DFT results

TiOsSi [Ima2, No. 46], 189Os nuclear gamma resonance (NGR) spectrum | r2SCAN meta-GGA | mean isomer shift δ (vs. ¹⁸⁹Ir source) -0.17 mm/s
Sc4Os7Ge6 [Im-3m, No. 229], 189Os nuclear gamma resonance (NGR) spectrum | r2SCAN meta-GGA | mean isomer shift δ (vs. ¹⁸⁹Ir source) -0.01 mm/s
HfOsSi [Ima2, No. 46], 189Os nuclear gamma resonance (NGR) spectrum | r2SCAN meta-GGA | mean isomer shift δ (vs. ¹⁸⁹Ir source) 0.03 mm/s